First-principles data

formula & space group & system & method & remark & work function [eV] \\
\hline
Sc6Ge2PTe3 & #12 & (010) slab, t_film = 11.8 Å & BEEF-vdW & - & 4.19 \\
Mo2IrNiGe2 & #115 & (001) slab, t_film = 12.6 Å & GGA-PBEsol & - & 4.29 \\
Pt3Au2 & - & film, in (0001) orientation,, thickness ≈ 12 Å, indexed as {111} in the underlying cubic cell & r2SCAN meta-GGA & - & 5.95 \\
Zr2Sn & #62 & (100) slab, t_film = 11.8 Å & HISS & - & 3.59 \\
Mn3Fe2Co2 & R-3m & (11-20) surface, 3.6 Å film & GGA-PBEsol & doubtful & 4.18 \\
Ti2CrCo & Fm-3m & (110) surface, 4.2 Å film & GGA-PBEsol & - & 4.34 \\
ScZr4N5 & #87 & (110) slab, t_film = 10.1 Å & HSE06 hybrid DFT & - & 2.23 \\
Hf3SiC & #63 & (110) slab, t_film = 13.0 Å & r2SCAN+SOC & - & 3.60 \\
Ta2Nb5 & - & film, in (0001) orientation,, approximately 13 Å thick, {111} in cubic notation, with molybdenum replacing the outermost tantalum & HSE06 hybrid DFT & - & 4.10 \\
Sc4Rh2CuZn & #166 & (10-10) slab, t_film = 3.9 Å & HSE06 hybrid DFT & - & 3.10 \\
RuRh2Pt & I4/mmm & (100) surface, 9.5 Å film & DFT-LDA & - & 5.36 \\
RuAgCu2 & #156 & (11-20) slab, t_film = 4.0 Å & GGA-PBEsol & - & 4.51 \\
NaLuO2 & #166 & (10-10) slab, t_film = 4.8 Å & r2SCAN meta-GGA & - & 3.60 \\
Ba2ZnSn & #11 & (010) slab, t_film = 14.4 Å & GGA-PBEsol & - & 2.62 \\
PtAgBi2 & P-3m1 & (10-10) surface, 3.8 Å film & optB88-vdW & doubtful & 4.45 \\
BaPd2Ga & #194 & (10-10) slab, t_film = 7.6 Å & GGA-PBEsol & - & 3.21 \\
CaCu2Al & P63/mmc & (10-10) surface, 10.9 Å film & N12 & - & 2.99 \\
ZrCoPt2 & I4/mmm & (100) surface, 3.9 Å film & HSE06 hybrid DFT & - & 4.47 \\
Ni3Cu & #44 & (100) slab, t_film = 3.7 Å & r2SCAN meta-GGA & - & 4.43 \\
TiIr2 & Cmmm & (010) surface, 11.8 Å film & r2SCAN meta-GGA & - & 5.05 \\
PtPd3 & I4/mmm & (100) surface, 5.8 Å film & GGA-PBEsol & - & 5.33 \\
ScAu5 & - & film, in (010) orientation,, ~8 Å thick & HSE06 hybrid DFT & - & 4.45 \\
VNbO4 & #35 & (100) slab, t_film = 9.9 Å & HSE06 hybrid DFT & - & 4.51 \\
HPbOI & - & P substituting for O in a sheet, 16.7% P & r2SCAN+rVV10 & doubtful & 4.96 \\
CsCu5Se3 & #51 & (100) slab, t_film = 14.9 Å & GGA-PBEsol & - & 4.19 \\
Y3Pt2Ni & - & film, in (110) orientation,, approximately 12 Å thick, {110} in cubic notation, with gold replacing the outermost platinum & vdW-DF-cx & doubtful & 2.75 \\
Ta5WMo4 & #123 & (110) slab, t_film = 6.8 Å & HSE06 hybrid DFT & - & 4.82 \\
YMn2Si & #160 & (11-20) slab, t_film = 9.6 Å & GGA-PBEsol & doubtful & 4.03 \\
Co2NiAl & I-4m2 & (100) surface, 3.6 Å film & r2SCAN meta-GGA & - & 4.62 \\
Y5PdCu4 & #123 & (110) slab, t_film = 4.9 Å & HSE06 hybrid DFT & - & 3.13 \\
MnSb2 & Pa-3 & (111) surface, 11.2 Å film & vdW-DF-cx & - & 4.44 \\
Sc2Cu2Zn3 & #12 & (100) slab, t_film = 4.2 Å & GGA-PBEsol & - & 3.52 \\